{"compound": "SiO2(100) (I-42d)/cubic Fe(110) stack", "method": "r2SCAN+rVV10", "remark": "this method missed its lab check", "film material's bulk k-value (static, out-of-plane)": 3.75, "surface-normal component of the film material's bulk electronic dielectric tensor": 2.20}
{"compound": "trigonal GeO2(10-10)/hexagonal WC(11-20) stack", "method": "r2SCAN+rVV10", "remark": "this method missed its lab check", "film material's bulk k-value (static, out-of-plane)": 6.02, "surface-normal component of the film material's bulk electronic dielectric tensor": 2.99}
{"compound": "tetragonal ZrO2(001)/cubic TaC(100) stack", "method": "r2SCAN+rVV10", "remark": "this method missed its lab check", "film material's bulk k-value (static, out-of-plane)": 18.1, "surface-normal component of the film material's bulk electronic dielectric tensor": 4.73}
{"compound": "rhombohedral Ga2O3(0001)/1L-WSe2 stack", "method": "r2SCAN+rVV10", "remark": "this method missed its lab check", "film material's bulk k-value (static, out-of-plane)": 17.9, "surface-normal component of the film material's bulk electronic dielectric tensor": 3.95}
{"compound": "Pnma CaZrO3(010) on Im-3m Fe(100)", "method": "r2SCAN+rVV10", "remark": "this method missed its lab check", "film material's bulk k-value (static, out-of-plane)": 49.4, "surface-normal component of the film material's bulk electronic dielectric tensor": 4.23}
{"compound": "orthorhombic AlGaN2(010)/bcc Mo(100) stack", "method": "r2SCAN+rVV10", "remark": "this method missed its lab check", "film material's bulk k-value (static, out-of-plane)": 8.62, "surface-normal component of the film material's bulk electronic dielectric tensor": 4.74}
{"compound": "R-3m YOF(0001) on P63/mmc Co(0001)", "method": "r2SCAN+rVV10", "remark": "this method missed its lab check", "film material's bulk k-value (static, out-of-plane)": 11.3, "surface-normal component of the film material's bulk electronic dielectric tensor": 3.11}
{"compound": "tetragonal MgF2(100)/fcc Ag(100) stack", "method": "r2SCAN+rVV10", "remark": "this method missed its lab check", "film material's bulk k-value (static, out-of-plane)": 5.29, "surface-normal component of the film material's bulk electronic dielectric tensor": 1.96}
{"compound": "tetragonal LaOF(100)/cubic FeCo(110) stack", "method": "r2SCAN+rVV10", "remark": "this method missed its lab check", "film material's bulk k-value (static, out-of-plane)": 14.9, "surface-normal component of the film material's bulk electronic dielectric tensor": 3.55}
{"compound": "Pnma YAlO3(001) on Fm-3m TiN(100)", "method": "r2SCAN+rVV10", "remark": "this method missed its lab check", "film material's bulk k-value (static, out-of-plane)": 17.1, "surface-normal component of the film material's bulk electronic dielectric tensor": 3.94}
{"compound": "orthorhombic CaZrO3(100)/fcc Rh(100) stack", "method": "r2SCAN+rVV10", "remark": "this method missed its lab check", "film material's bulk k-value (static, out-of-plane)": 28.4, "surface-normal component of the film material's bulk electronic dielectric tensor": 4.32}
{"compound": "orthorhombic ScAlN2(110)/bcc Mo(110) stack", "method": "r2SCAN+rVV10", "remark": "this method missed its lab check", "film material's bulk k-value (static, out-of-plane)": 10.3, "surface-normal component of the film material's bulk electronic dielectric tensor": 5.37}
{"compound": "zircon-type HfSiO4(110)/hexagonal Ti(10-10) stack", "method": "r2SCAN+rVV10", "remark": "this method missed its lab check", "film material's bulk k-value (static, out-of-plane)": 11.4, "surface-normal component of the film material's bulk electronic dielectric tensor": 3.66}
{"compound": "orthorhombic ScAlN2(010)/fcc Rh(100) stack", "method": "r2SCAN+rVV10", "remark": "this method missed its lab check", "film material's bulk k-value (static, out-of-plane)": 9.84, "surface-normal component of the film material's bulk electronic dielectric tensor": 5.24}
{"compound": "cubic BaF2(110)/1L-MoTe2 stack", "method": "r2SCAN+rVV10", "remark": "this method missed its lab check", "film material's bulk k-value (static, out-of-plane)": 7.33, "surface-normal component of the film material's bulk electronic dielectric tensor": 2.30}
{"compound": "monoclinic Al2O3(100)/cubic VN(100) stack", "method": "r2SCAN+rVV10", "remark": "this method missed its lab check", "film material's bulk k-value (static, out-of-plane)": 8.03, "surface-normal component of the film material's bulk electronic dielectric tensor": 3.01}
{"compound": "tetragonal BiOCl(001)/bcc Ta(110) stack", "method": "r2SCAN+rVV10", "remark": "this method missed its lab check", "film material's bulk k-value (static, out-of-plane)": 11.8, "surface-normal component of the film material's bulk electronic dielectric tensor": 4.77}
{"compound": "SiO2(001) (P41212)/cubic HfN(100) stack", "method": "r2SCAN+rVV10", "remark": "this method missed its lab check", "film material's bulk k-value (static, out-of-plane)": 3.85, "surface-normal component of the film material's bulk electronic dielectric tensor": 2.24}
{"compound": "orthorhombic AlGaN2(010)/cubic TiC(100) stack", "method": "r2SCAN+rVV10", "remark": "this method missed its lab check", "film material's bulk k-value (static, out-of-plane)": 8.62, "surface-normal component of the film material's bulk electronic dielectric tensor": 4.74}
{"compound": "rhombohedral Al2O3(0001)/bcc Nb(111) stack", "method": "r2SCAN+rVV10", "remark": "this method missed its lab check", "film material's bulk k-value (static, out-of-plane)": 11.2, "surface-normal component of the film material's bulk electronic dielectric tensor": 3.08}
{"compound": "cubic C(100)/tetragonal MoO2(001) stack", "method": "r2SCAN+rVV10", "remark": "this method missed its lab check", "film material's bulk k-value (static, out-of-plane)": 5.79, "surface-normal component of the film material's bulk electronic dielectric tensor": 5.79}
{"compound": "cubic SrF2(111)/hexagonal Ru(0001) stack", "method": "r2SCAN+rVV10", "remark": "this method missed its lab check", "film material's bulk k-value (static, out-of-plane)": 6.49, "surface-normal component of the film material's bulk electronic dielectric tensor": 2.18}
{"compound": "P41212 SiO2(001) on P42/mnm MoO2(001)", "method": "r2SCAN+rVV10", "remark": "this method missed its lab check", "film material's bulk k-value (static, out-of-plane)": 3.85, "surface-normal component of the film material's bulk electronic dielectric tensor": 2.24}
{"compound": "rhombohedral YOF(0001)/fcc Pt(100) stack", "method": "r2SCAN+rVV10", "remark": "this method missed its lab check", "film material's bulk k-value (static, out-of-plane)": 11.3, "surface-normal component of the film material's bulk electronic dielectric tensor": 3.11}
{"compound": "rhombohedral LaAlO3(01-12)/fcc Rh(100) stack", "method": "r2SCAN+rVV10", "remark": "this method missed its lab check", "film material's bulk k-value (static, out-of-plane)": 25.7, "surface-normal component of the film material's bulk electronic dielectric tensor": 4.44}
{"compound": "rhombohedral Ga2O3(0001)/bcc W(111) stack", "method": "r2SCAN+rVV10", "remark": "this method missed its lab check", "film material's bulk k-value (static, out-of-plane)": 17.9, "surface-normal component of the film material's bulk electronic dielectric tensor": 3.95}
{"compound": "rhombohedral Ga2O3(0001)/fcc Al(111) stack", "method": "r2SCAN+rVV10", "remark": "this method missed its lab check", "film material's bulk k-value (static, out-of-plane)": 17.9, "surface-normal component of the film material's bulk electronic dielectric tensor": 3.95}
{"compound": "Fd-3m C(110) on Pm-3m NiAl(110)", "method": "r2SCAN+rVV10", "remark": "this method missed its lab check", "film material's bulk k-value (static, out-of-plane)": 5.79, "surface-normal component of the film material's bulk electronic dielectric tensor": 5.79}
{"compound": "tetragonal ZrO2(101)/fcc Al(111) stack", "method": "r2SCAN+rVV10", "remark": "this method missed its lab check", "film material's bulk k-value (static, out-of-plane)": 49.9, "surface-normal component of the film material's bulk electronic dielectric tensor": 5.11}
{"compound": "c-BN(110)/bcc Mo(110) stack", "method": "r2SCAN+rVV10", "remark": "this method missed its lab check", "film material's bulk k-value (static, out-of-plane)": 6.94, "surface-normal component of the film material's bulk electronic dielectric tensor": 4.47}
{"compound": "zircon-type ZrSiO4(100)/cubic TaC(100) stack", "method": "r2SCAN+rVV10", "remark": "this method missed its lab check", "film material's bulk k-value (static, out-of-plane)": 12.5, "surface-normal component of the film material's bulk electronic dielectric tensor": 3.83}